First-principles data

crystal; symmetry; system; functional; remark; mean electron mass [m_e]
hexagonal AlGaSe2; P-6m2, no. 187; -3% biaxial strain in the (0001) plane; rev-vdW-DF2; -; 0.56
cubic Ba2BiTaO6; Fm-3m; at 5 GPa; MVS; doubtful; 0.95